Calculated properties

SiC (space group F-43m, No. 216), interstitial N at the core of the pure-edge Lomer dislocation with Si core atoms, Burgers vector 1/2⟨110⟩, line along ⟨110⟩, glide plane (001), core structure: 5/7 ring, one defect per 12.3 Å of line
functional: HSE06 on r2SCAN geometries
remark: not checked against measurements; the crystal between the cell's cores is strongly sheared
(0/-1) transition level above the bulk valence band maximum for the defect in bulk material: 2.20 eV

Si (space group Fd-3m, No. 227), Ar interstitial at the 90° Shockley partial dislocation, Burgers vector 1/6⟨112⟩, line along ⟨110⟩, glide plane (111), core structure: glide set, with the single-period reconstruction, one defect per 15.4 Å of line
functional: r2SCAN
remark: not checked against measurements
(+1/0) transition level above the bulk valence band maximum for the defect in bulk material: 0.21 eV
(0/-1) transition level above the bulk valence band maximum for the defect in bulk material: 0.75 eV

GaAs (space group F-43m), interstitial Be at the Ga core of the 30° Shockley partial, Burgers vector 1/6⟨112⟩, line along ⟨110⟩, glide plane (111), core structure: glide set, with its core atoms paired along the line, one defect per 16.0 Å of line
functional: HSE06 on r2SCAN geometries
remark: not checked against measurements; includes the potential of a charged line, which depends on the cell
charge transition level ε(+2/0) at the dislocation core, relative to the bulk VBM: 0.75 eV

InP (indium phosphide) (space group F-43m, No. 216), interstitial H at the full screw dislocation core, Burgers vector 1/2⟨110⟩, line along ⟨110⟩, core structure: glide set, reconstructed with a double period, one defect per 16.7 Å of line
functional: r2SCAN
remark: not checked against measurements
charge transition level ε(+1/-1) at the dislocation core, relative to the bulk VBM: 0.80 eV

GaP (gallium phosphide) (space group F-43m, No. 216), C_P substitutional defect at a 30° Shockley partial with Ga core, Burgers vector 1/6⟨112⟩, line along ⟨110⟩, glide plane (111), core structure: glide set, with its core atoms paired along the line, one defect per 15.4 Å of line
functional: r2SCAN
remark: not checked against measurements; includes the potential of a charged line, which depends on the cell
charge transition level ε(+1/-1) at the dislocation core, relative to the bulk VBM: 0.81 eV